Computed values

* TiZrHf2Se8 (space group P-42m, #111): LDA (remark: doubtful: the gap is so narrow that the bands may be crossed or inverted) calculated band gap E_g 0.14 eV
* YAg3Br6 (space group Fm-3m, #225), fixed Na3YBr6 cell: PBEsol calculated band gap E_g 0.25 eV
* ordered MoS0.25Se1.75 (space group P3m1, #156), (0001) biaxial strain, ε = +0.8%: PBEsol calculated band gap E_g 0.52 eV
* LiAgCO3 (space group P21), P21 order with 67% unlike pairs: PBEsol+D3 calculated band gap E_g 1.88 eV
* SrAl2HfO6 (space group P4/mmm): PBE calculated band gap E_g 2.15 eV
* zinc blende InP (space group F-43m, #216), (001) biaxial strain, ε = +1%: GW (G0W0@PBEsol) calculated band gap E_g 1.05 eV; vs measured: unstrained InP (F-43m): band gap = 1.34 eV (298 K)
* NiSi2 (space group I4/mcm, #140), ε_biax = +2.4% in the (001) plane, all other strains zero: PBEsol calculated band gap E_g 0.00 eV
* ordered In0.5Ga1.5O3 (space group Cm, #8): PBEsol calculated band gap E_g 1.29 eV; vs measured: In0.5Ga1.5O3 (alloy): band gap = 4.55 eV (PLD film)
* CaBrCl (space group P2/m, #10), (001) biaxial strain, ε = +1.2%: HSE06 calculated band gap E_g 6.26 eV
* Ag6AsPS6 (space group R3, #146), uniaxial strain ε = +2.4% along [0001]: HSE06@PBE calculated band gap E_g 1.93 eV
* cubic perovskite TiCaO3, (001) biaxial strain, ε = -1%: GW (G0W0@PBE) calculated band gap E_g 3.32 eV; vs measured: unstrained TiCaO3 (perovskite): band gap = 3.5 eV (approximate value)
* CaC2-type BaO2, ε_biax = +2% in the (110) plane, all other strains zero: HSE06@PBE calculated band gap E_g 3.98 eV